At the optB88-vdW//rev-vdW-DF2 level, the reaction Al(CH3CH(CH2)CH3)3F* → Al(CH3CH(CH2)CH3)3* + F* on Al-terminated Al3Ta(110) (remark: the same calculation in rev-vdW-DF2 missed its lab check) shows an activation barrier from the adsorbed reactant of 1.01 eV.